Simulation summary

When orthorhombic Co3Ni (space group Pmm2, orthorhombic) is calculated with DFT (r2SCAN), the logarithmic volume derivative of the magnetic moment is 0.57 and the bulk modulus (K) is 224 GPa. When tetragonal CeCo4B4 (space group P4_2/nmc, tetragonal) is calculated with DFT (r2SCAN), the logarithmic volume derivative of the magnetic moment is 1.82 and the bulk modulus (K) is 231 GPa. When monoclinic CoMn2Se4 (space group C2/m, monoclinic) is calculated with DFT (r2SCAN), the logarithmic volume derivative of the magnetic moment is 0.49 and the bulk modulus (K) is 72.9 GPa. When hexagonal MnAl2Si (space group P6_3/mmc, hexagonal) is calculated with DFT (r2SCAN), the logarithmic volume derivative of the magnetic moment is 9.56 and the bulk modulus (K) is 129 GPa. We ran DFT (r2SCAN) on tetragonal Ca2Ni4RhGe3 (space group P-4m2, tetragonal) and found that its logarithmic volume derivative of the magnetic moment is 20.5 and its bulk modulus (K) is 112 GPa. We ran r2SCAN+rVV10 on orthorhombic GaCrTe3 (space group Pnma, orthorhombic) and found that its logarithmic volume derivative of the magnetic moment is 0.36 and its bulk modulus (K) is 27.5 GPa. When orthorhombic Ti3Pd2In3 (space group Immm, orthorhombic) is calculated with DFT (r2SCAN), the logarithmic volume derivative of the magnetic moment is 1.54 and the bulk modulus (K) is 115 GPa. When hexagonal LaFe2Al9 (space group P6/mmm, hexagonal) is calculated with DFT (r2SCAN), the logarithmic volume derivative of the magnetic moment is 4.80 and the bulk modulus (K) is 92.5 GPa.